Calculated properties

1. Cu2Se3Si (space group Cc): DFT-r2SCAN ΔH_f -0.35 eV per atom
2. NdZn5 (space group P6/mmm): DFT-r2SCAN K_0 87 GPa
3. Lu2S5Sn (space group Pmmn): DFT-r2SCAN magnetization M 0.00 Bohr magnetons per atom
4. ordered Bi3Sb1.5As0.5 (space group R3m): HSE06+D3 calculated electronic band gap 0.00 eV
5. GaPtTa (space group F-43m): r2SCAN with the gap of HSE06, with independent particles extinction coefficient k of the film at 365 nm 4.16, film n at 365 nm 4.09
6. O5SY4 (space group P-3m1): DFT-HSE06 cell volume per atom 14.8 Å3/atom
7. HfSn (space group P213), no spin: r2SCAN+rVV10 ρ 11.13 g/cc, energy of cohesion 5.42 eV per atom, electronic density of states at the Fermi level N(E_F) 0.853 per eV per atom
8. NaLiBe2As2 (space group P4/nmm), temperature: 300: DFT-r2SCAN phonon thermal conductivity along the c axis at 300 K from r2SCAN Boltzmann transport calculations 2.27 W/(m·K)
9. As3Be2PSi2 (space group C2): AMSET without the carriers' screening of phonons (r2SCAN's bands fitted to HSE06's, with spin-orbit coupling) μ_p at 600 K from AMSET 173 cm²/(V s), Seebeck coefficient calculated with AMSET at 600 K and a hole concentration of 10¹⁹ cm⁻³ 389 μV/K, hole mobility μ_h at 600 K along the second-highest-mobility axis (AMSET) 168 cm²/(V s), hole POP scattering rate at 600 K (undoped crystal) 18.1 per ps, polar optical phonon (POP) fraction of intrinsic hole scattering at 600 K 80 %, σ (p = 10¹⁹ cm⁻³, 600 K, AMSET) 128 S/cm
10. As7Ba11InSb2 (space group Iba2): DFT-HSE06 calculated electronic band gap 1.39 eV
11. AsO5Ta (space group C2): r2SCAN, of the electrons alone, at long wavelengths birefringence Δn 0.091, refractive index n 2.035
12. AuHgLuMgS4 (space group P2/m): HSEsol static relative permittivity 9.4
13. RbNaNb2Se4 (space group P-3m1): r2SCAN+rVV10, without spin-orbit coupling, over all directions m_e* 0.97 m0
14. BiCs4Dy3S8 (space group R-3m), gap: own, wavelength: 203, period: 106, width: 32, height: 158: Meep, on r2SCAN with the gap of VASP's r2SCAN extinction ratio of the wire-grid polariser at a wavelength of 203 nm 50.5 dB, WGP transmittance at 203 nm 27 %
15. Au8Ga14K (space group P-3m1): DFT-r2SCAN shear modulus G 12 GPa, E-modulus 35 GPa
16. AsSn3Te2 (01-12) surface (space group P-3m1): r2SCAN+rVV10 surface formation energy 0.40 J m⁻²